Calculated properties

According to rev-vdW-DF2, hexagonal AsSBr (space group P6$_{3}$mc) has a formation energy of -0.42 eV/atom.
According to PBEsol, KLi2F3 (space group I4/mmm) has a formation energy of -2.86 eV/atom.
At the PBEsol level, Pd3Se2 (space group R32) shows a formation energy of -0.30 eV/atom.
At the LDA level, In4Ni4Bi3Sb (space group P-43m) (remark: doubtful: it includes the strain energy of another functional's geometry) shows a formation energy of -0.09 eV/atom.
According to HSE06, tetragonal InCuPd$_{2}$ (space group P4/mmm) (remark: doubtful: it includes the strain energy of another functional's geometry) has a formation energy of -0.57 eV/atom.
According to r2SCAN, tetragonal Cr$_{7}$Nb (space group I4/mmm) (remark: doubtful: a missing or small moment may come from starting with too little spin, or none) has a formation energy of 0.31 eV/atom.
According to HSE06, trigonal AlGa$_{3}$N$_{3}$As (space group P3m1) has a formation energy of -0.34 eV/atom.
According to r2SCAN, triclinic PtSrSe$_{6}$ (space group P-1) has a formation energy of -0.60 eV/atom.